DFT results

With r2SCAN-D4//ωB97X-D3(BJ), we obtain for dissociative ionization of gas-phase SeBr3 by electron impact to give SeBr2⁺ + Br + 2e⁻ (remark: not checked against measurements) a thermochemical threshold energy at 0 K of 9.85 eV.
With B2GP-PLYP-D3(BJ)//ωB97X-D3(BJ), we obtain for the gas-phase electron-impact ion-pair formation e⁻ + (AlH3)2 → AlH3⁺ + AlH3⁻ + e⁻ (remark: not checked against measurements) a thermochemical threshold energy at 0 K of 11.49 eV.
Calculations on the ionizing electron–In(NH2)3 collision producing In(NH2)2 + NH2⁺ + 2e in the gas phase with CCSD(T)//ωB97X-D3(BJ) (remark: not checked against measurements) yield a thermochemical threshold energy at 0 K of 14.22 eV.
With B2GP-PLYP-D3(BJ)//ωB97X-D3(BJ), we obtain for the gas-phase dissociative ionization e⁻ + TiF → Ti⁺ + F + 2 e⁻ (remark: not checked against measurements) a thermochemical threshold energy at 0 K of 12.52 eV.
With PBE0-D3(BJ)//ωB97X-D3(BJ), we obtain for the gas-phase dissociative electron attachment e⁻ + IrCp(CO)2 → Ir(CO)2 + Cp⁻ (remark: not checked against measurements) a thermochemical threshold energy at 0 K of 2.40 eV.
With ωB97M-V//ωB97X-D3(BJ), we obtain for gas-phase negative ion formation via e⁻ + MgH(OH) → Mg(OH)⁻ + H (remark: not checked against measurements) a thermochemical threshold energy at 0 K of 1.89 eV.
With CCSD(T)//ωB97X-D3(BJ), we obtain for the gas-phase electron-impact dissociative ionization e + Pt(CO)2(NH3) → Pt(CO)(NH3)⁺ + CO + 2e (remark: not checked against measurements) a thermochemical threshold energy at 0 K of 8.47 eV.
Calculations on the polar dissociation of an isolated HfF(NH3) molecule to HfF⁻ and NH3⁺ by electron impact with CCSD(T)//ωB97X-D3(BJ) (remark: not checked against measurements) yield a thermochemical threshold energy at 0 K of 10.88 eV.
With ωB97M-V//ωB97X-D3(BJ), we obtain for dissociative ionization of gaseous CrS2 into CrS + S⁺ + 2 e⁻ by electron impact (remark: not checked against measurements; spin-contaminated) a thermochemical threshold energy at 0 K of 13.44 eV.
Calculations on the gas-phase dissociative ionization e⁻ + CF3C≡CH → CF3⁺ + C2H + 2 e⁻ (parent molecule: 3,3,3-trifluoropropyne) with CCSD(T)//ωB97X-D3(BJ) yield a thermochemical threshold energy at 0 K of 14.39 eV.
With CCSD(T)//ωB97X-D3(BJ), we obtain for the gas-phase dissociative ionization e⁻ + Ti(NH2)2(NMe2) → Ti(NH2)(NMe2) + NH2⁺ + 2 e⁻ (remark: not checked against measurements; a structure keeps a stray imaginary mode) a thermochemical threshold energy at 0 K of 15.39 eV.
With PBE0-D3(BJ)//ωB97X-D3(BJ), we obtain for gas-phase negative ion formation via e⁻ + AsOBr2 → AsBr2⁻ + O (remark: not checked against measurements; a ground state's spin is unsure) a thermochemical threshold energy at 0 K of 1.51 eV.
Calculations on dissociative electron capture by In(SH) to form In + SH⁻ in the gas phase with PBE0-D3(BJ)//ωB97X-D3(BJ) (remark: not checked against measurements) yield a thermochemical threshold energy at 0 K of 1.00 eV.
With r2SCAN-D4//ωB97X-D3(BJ), we obtain for the gas-phase dissociative ionization e⁻ + Hf(NMe2)2(OiPr) → Hf(NMe2)2 + OiPr⁺ (rearranged) + 2 e⁻ (remark: not checked against measurements) a thermochemical threshold energy at 0 K of 10.92 eV.
Calculations on the gas-phase dissociative electron attachment e⁻ + TaCl2(OMe) → TaCl(OMe) + Cl⁻ with r2SCAN-D4//ωB97X-D3(BJ) (remark: not checked against measurements; a ground state's spin is unsure) yield a thermochemical threshold energy at 0 K of 1.24 eV.
Calculations on the gas-phase dissociative ionization e⁻ + Ir(hfac)(cod) → Ir(cod) + hfac⁺ (rearranged) + 2 e⁻ (cod: 1,5-cyclooctadiene, hfac: hexafluoroacetylacetonato) with B2GP-PLYP-D3(BJ)//ωB97X-D3(BJ) (remark: not checked against measurements) yield a thermochemical threshold energy at 0 K of 15.68 eV.
With r2SCAN-D4//ωB97X-D3(BJ), we obtain for the gas-phase dissociative ionization e⁻ + AlHEt → AlEt⁺ + H + 2 e⁻ (remark: not checked against measurements) a thermochemical threshold energy at 0 K of 9.50 eV.
With B2GP-PLYP-D3(BJ)//ωB97X-D3(BJ), we obtain for W(C2H4)(CO)3⁻ formation through loss of neutral CO in DEA to gaseous W(C2H4)(CO)4 (remark: not checked against measurements) a thermochemical threshold energy at 0 K of 0.11 eV.
With PBE0-D3(BJ)//ωB97X-D3(BJ), we obtain for the gas-phase dissociative ionization e⁻ + SiH2(vinyl) → SiH2 + C2H3⁺ + 2 e⁻ (remark: not checked against measurements) a thermochemical threshold energy at 0 K of 12.05 eV.
With ωB97M-V//ωB97X-D3(BJ), we obtain for the gas-phase dissociative ionization e⁻ + SiCl3(NHtBu) → SiCl2(NHtBu)⁺ + Cl + 2 e⁻ (remark: not checked against measurements) a thermochemical threshold energy at 0 K of 11.38 eV.
With r2SCAN-D4//ωB97X-D3(BJ), we obtain for the ionizing electron–CHF2CF2 collision producing CHF2 + CF2⁺ + 2e in the gas phase (parent molecule: 1,1,2,2-tetrafluoroethyl radical) (remark: not checked against measurements) a thermochemical threshold energy at 0 K of 13.49 eV.
Calculations on the gas-phase dissociative electron attachment e⁻ + Ir(MeCp)(CO) → Ir(CO) + MeCp⁻ with PBE0-D3(BJ)//ωB97X-D3(BJ) (remark: not checked against measurements; a ground state's spin is unsure) yield a thermochemical threshold energy at 0 K of 1.65 eV.
With CCSD(T)//ωB97X-D3(BJ), we obtain for the electron-impact fragmentation of AsFBr gas into the cation AsF⁺ and the atomic anion Br⁻ (remark: not checked against measurements) a thermochemical threshold energy at 0 K of 8.70 eV.
Calculations on the gas-phase dissociative ionization e⁻ + Ga(O)Me → GaO + CH3⁺ + 2 e⁻ with ωB97M-V//ωB97X-D3(BJ) (remark: not checked against measurements) yield a thermochemical threshold energy at 0 K of 12.61 eV.